{"compound": "CuAl2", "space_group": "I4/mcm", "system": "(111) surface, outer planes as cut: Al2/Al/Cu2/Al at depths of 0.0/0.6/0.8/1.0 Å, axes: 6.0 × 6.0 × 4.9 Å", "method": "optB88-vdW//rev-vdW-DF2", "remark": "not checked against measurements", "work function Φ [eV]": 4.41}
{"compound": "Al3Ti", "space_group": "I4/mmm", "system": "(211) surface, outer planes as cut: Al/Al/Ti/Al at depths of 0.0/0.4/0.8/1.3 Å, axes: 3.8 × 3.8 × 8.6 Å", "method": "optB88-vdW//rev-vdW-DF2", "remark": "not checked against measurements; the surface reconstructs far from this termination", "work function Φ [eV]": 4.48}
{"compound": "TiN(111), with a full layer of O in the places of the next N, and H on one O in three", "method": "rev-vdW-DF2", "remark": "an idealized termination", "work function Φ [eV]": 3.85}
{"compound": "Rh(111) surface alloy with 25 at.% Ir in the outermost layer", "method": "r2SCAN+rVV10", "remark": "the slab's magnetism may be an artefact; the added element's arrangement is assumed", "work function Φ [eV]": 5.34}
{"compound": "pentamolybdenum trisilicide (1 0 1) surface", "space_group": "I4/mcm", "system": "outer planes as cut: Mo/MoSi/Mo/Si at depths of 0.0/0.1/0.2/0.5 Å, axes: 9.7 × 9.7 × 4.9 Å", "method": "r2SCAN+rVV10//rev-vdW-DF2", "remark": "not checked against measurements", "work function Φ [eV]": 4.19}
{"compound": "VSi2", "space_group": "P6222", "system": "(11-22) surface, outer planes as cut: VSi2/Si/VSi/VSi2 at depths of 0.0/1.2/1.3/1.6 Å", "method": "optB88-vdW//rev-vdW-DF2", "remark": "not checked against measurements", "work function Φ [eV]": 4.63, "observed": "VSi2 (P6222): work function 3.2 eV (298 K)"}
{"compound": "Cu(111) with a quarter monolayer of S", "method": "r2SCAN+rVV10", "remark": "the added element's arrangement is assumed", "work function Φ [eV]": 5.66}
{"compound": "hafnium monosilicide (1 1 1) surface", "space_group": "Pnma", "system": "outer planes as cut: Si/Si/Hf/Si at depths of 0.0/0.4/1.0/1.2 Å, axes: 6.9 × 3.8 × 5.2 Å", "method": "RPBE//rev-vdW-DF2", "remark": "not checked against measurements", "work function Φ [eV]": 4.48}
{"compound": "Mo3Al", "space_group": "Pm-3n", "system": "(110) surface, outer planes as cut: Mo2/Mo2/Mo2/Al2 at depths of 0.0/0.9/1.8/2.6 Å", "method": "optB88-vdW//rev-vdW-DF2", "remark": "not checked against measurements", "work function Φ [eV]": 4.22}
{"compound": "chlorine adsorbed on Ir(111) at a coverage of 0.25 monolayer", "method": "r2SCAN+rVV10", "remark": "the slab's magnetism may be an artefact; the added element's arrangement is assumed", "work function Φ [eV]": 5.05}
{"compound": "nickel monoaluminide", "space_group": "Pm3̄m", "system": "crystal surface cut parallel to the (5 1̄ 1) plane, unreconstructed, vicinal to Al-ended (100), lowest-energy edge termination in PBEsol at midway chemical potentials, whose least coordinated atom is Al with 7 neighbours, with 1 fewer Al atom per period than the crystal and its terraces would have", "method": "LDA on rescaled PBEsol geometries", "remark": "not checked against measurements", "work function Φ [eV]": 4.32}
{"compound": "cobalt disilicide (3 3 1) surface", "space_group": "Fm3̄m", "system": "outer planes as cut: Si/Co/Si/Si at depths of 0.0/0.3/0.6/1.2 Å", "method": "r2SCAN+rVV10//rev-vdW-DF2", "remark": "not checked against measurements", "work function Φ [eV]": 5.03, "observed": "CoSi2 (Fm-3m): work function 4.62 eV (polycrystal)"}
{"compound": "niobium disilicide (101̄1) surface", "space_group": "P6₄22", "system": "outer planes as cut: Si/Si/Si/NbSi at depths of 0.0/0.1/0.7/1.2 Å", "method": "optB88-vdW//rev-vdW-DF2", "remark": "not checked against measurements", "work function Φ [eV]": 5.11, "observed": "NbSi2 (P6222): work function 4.2 eV"}
{"compound": "Ag(100)", "method": "r2SCAN+rVV10", "work function Φ [eV]": 4.29}
{"compound": "dinickel silicide (1 0 1) surface", "space_group": "Pnma", "system": "outer planes as cut: Ni/Si/Ni/Ni at depths of 0.0/0.3/0.5/0.6 Å, axes: 5.0 × 3.7 × 7.0 Å", "method": "rev-vdW-DF2", "remark": "not checked against measurements", "work function Φ [eV]": 5.09, "observed": "Ni2Si (Pnma): work function 4.94 eV"}
{"compound": "Rh₂Si (1 0 2) surface", "space_group": "Pnma", "system": "outer planes as cut: Si/Si2/Si/Rh at depths of 0.0/0.2/0.4/0.6 Å, axes: 5.5 × 3.9 × 7.4 Å", "method": "rev-vdW-DF2", "remark": "not checked against measurements", "work function Φ [eV]": 4.74}